Calculated properties

| Crystal | System | Method | Remark | Result |
|---|---|---|---|---|
| gaseous SiMe2(vinyl) | name: dimethyl(vinyl)silicon | ωB97M-V//ωB97X-D3(BJ) | - | energy of the relaxed cation relative to the cation at the neutral geometry -0.93 eV; change in anion energy upon geometry optimization from the neutral structure -0.51 eV |
| Si(ads) as an atomic adsorbate on Al-terminated Al3Ti(110) | - | rev-vdW-DF2 | - | shortest Si–Al bond length between adsorbate and surface 2.45 Å |
| bare α-quartz SiO2(0001), closed by siloxane bridges | recoil ejection of O from the surface, kick 50° from the outward normal at a random open azimuth to the O atom, which has 2 O-Si bonds to the surface and is outermost, 1.44 nm² cell at 0 K | r²SCAN | not checked against measurements | ΔE for removal of neutral O to infinity (all atoms frozen) 9.03 eV |
| gas-phase ion-pair formation e⁻ + Rh(acac)(CO) → Rh(CO)⁺ + acac⁻ + e⁻ | acac: acetylacetonato | PBE0-D3(BJ)//ωB97X-D3(BJ) | not checked against measurements | thermochemical threshold at 0 K 8.53 eV |